{"compound": "Sn3GeO8", "space_group": "Immm", "system": "Bi replacing Sn (site 2 of 2), 1 in 6", "method": "HSE06+D3(BJ)", "theoretical HOMO-LUMO gap [eV]": 0.000}
{"compound": "cubic magnesium germanide", "system": "Al replacing Ge, 1 in 8", "method": "RPBE", "theoretical HOMO-LUMO gap [eV]": 0.000}
{"compound": "chalcopyrite-type zinc tin antimonide", "system": "neutral vacancy on the Sn sublattice, 32-atom cell", "method": "LDA", "theoretical HOMO-LUMO gap [eV]": 0.000}
{"compound": "HgZnTe2", "space_group": "R3m", "system": "In replacing Hg (site 2 of 2), 12.5% In", "method": "TPSS", "theoretical HOMO-LUMO gap [eV]": 0.000}
{"compound": "Ga8PAs7", "space_group": "Pm", "system": "Ge substituting for Ga (site 5 of 8), 12.5% Ge", "method": "PBEsol", "theoretical HOMO-LUMO gap [eV]": 0.000}
{"compound": "InGa3Se3S", "space_group": "P3m1", "system": "neutral S-on-Ga antisite (next to 1 Ga and 3 Se), 32-atom cell", "method": "PBE+D3(BJ)", "theoretical HOMO-LUMO gap [eV]": 0.073}
{"compound": "In2Ga2AsSb3", "space_group": "P1", "system": "Ti substituting for Ga (next to 4 Sb), 1 in 8", "method": "r²SCAN+D3(BJ)", "remark": "doubtful: the moment doesn't fit the electron count, so bands are partly filled on this k-mesh", "theoretical HOMO-LUMO gap [eV]": 0.000}
{"compound": "SnC", "space_group": "P3m1", "system": "N substituting for C (site 1 of 5), 20% N", "method": "HSE06+D3(BJ)", "theoretical HOMO-LUMO gap [eV]": 0.000}
{"compound": "Cu2O", "space_group": "Pn-3m", "system": "neutral F interstitial, 24-atom cell", "method": "HSE06", "theoretical HOMO-LUMO gap [eV]": 0.000, "max. atomic spin moment m_s [Bohr magnetons]": 0.176}
{"compound": "Cu2In2SeS3", "space_group": "C2", "method": "LDA", "theoretical HOMO-LUMO gap [eV]": 0.000}
{"compound": "KCd4P3", "space_group": "R-3m", "system": "Ag substituting for Cd (3-fold site), under -3% of biaxial strain in the (0001) plane, 6.25% Ag", "method": "PBEsol", "theoretical HOMO-LUMO gap [eV]": 0.000}
{"compound": "Ag2SiTeO6", "space_group": "R3", "system": "Ge replacing Si, 1 in 4", "method": "r2SCAN", "theoretical HOMO-LUMO gap [eV]": 0.877}
{"compound": "HfZrBr8", "space_group": "P2", "system": "Te substituting for Br (site 2 of 4), 1 in 32", "method": "PBE0@PBE", "theoretical HOMO-LUMO gap [eV]": 1.870, "total spin magnetic moment of the cell [Bohr magnetons]": 1, "max. atomic spin moment m_s [Bohr magnetons]": 0.349}
{"compound": "SnSiGe2", "space_group": "P-4m2", "system": "neutral Sn on the Si site, 32-atom cell", "method": "revPBE+D3(BJ)", "theoretical HOMO-LUMO gap [eV]": 0.178}
{"compound": "Ga2AlNAs2", "space_group": "Pm", "system": "neutral native Al interstitial, 24-atom cell", "method": "r²SCAN+rVV10", "theoretical HOMO-LUMO gap [eV]": 0.000}
{"compound": "In3GaSe4", "space_group": "P3m1", "system": "P replacing Se (site 1 of 4), 1 in 16", "method": "PBE+D3", "theoretical HOMO-LUMO gap [eV]": 0.000}